DFT results

According to r²SCAN+rVV10, Bi2SiO5(110) [Cmc21]/GaN(110) [F-43m] has a work of separation of 1.27 J/m², a shortest distance across of 1.91 Å and an interface dipole of -1.61 eV.